Compound, System, Functional, Remark, Electric quadrupole coupling constant C_Q of the O-17 nucleus [MHz]
amorphous Ga-Zn oxide (Ga:Zn = 1:5), "O atom (bonded to 4 Zn; 2.81 Å from the defect) at an O vacancy (charge 0; the missing O was bonded to 1 Ga and 3 Zn; nearest metals Zn at 1.5 Å, Zn at 1.6 Å, Zn at 1.6 Å, Ga at 2.6 Å and Zn at 3.2 Å)", HSE06 on r2SCAN geometries, such values missed their lab check; a learned potential made the glass, 1.36
non-crystalline In–Ga–Zn oxide with [In]:[Ga]:[Zn] = 2:1:2, "O atom (bonded to 1 In and 3 Zn at 1.98 to 2.46 Å), quenched, defect-free, sample ID 7", LAK on r2SCAN geometries, such values missed their lab check; a learned potential made the glass, 3.85